DFT results

DFT (r2SCAN) gives Hg4Hf4N3 (space group #187) a mass density of 13.74 g/cm3, an energy relative to the most stable decomposition products of 85 meV/atom, a cohesive energy of 4.79 eV/atom and a N(EF) of 0.33 per eV per atom.